{"formula": "Sn solute at the hcp Ru (213̄1) twin boundary", "case": "substituting for Ru, 3.21 solute atoms per nm²", "xc": "r2SCAN", "minimum Sn–Ru separation [Å]": 2.61, "Bader charge of the Sn solute [e]": 0.59, "expansion normal to the boundary relative to the clean boundary [Å]": 0.19}